Calculated properties

* Hf2SnS4Se2 (P3m1), +0.75% biaxial strain in the (0001) plane: SevenNet-l3i5+D3(BJ) (machine-learned potential) total energy per atom referenced to zero strain 1.155 meV atom⁻¹, direction-averaged in-plane stress σ$_{ip}$ (positive for tension) 1.062 GPa
* Ta$_{2}$Nb$_{2}$SiC$_{2}$ (R3m), +2.4% biaxial strain parallel to (0001), zero out-of-plane strain: PET-OMat-S (machine-learned potential) total energy per atom referenced to zero strain 20.50 meV atom⁻¹, direction-averaged in-plane stress σ$_{ip}$ (positive for tension) 9.185 GPa